First-principles data

Q: What does r2SCAN give for a substitutional fluorine impurity (F_O) in amorphous InGaZnO<sub>4</sub> (charge +1, as a fluoride ion, with F bonded to Zn at 2.09 Å, Ga at 2.19 Å, In at 2.20 Å) (remark: a learned potential made the glass)?
A: The ω<sub>max</sub> of the defect (harmonic, host fixed) is 342 1/cm and the AIM charge q(F) of that atom is -0.79 e.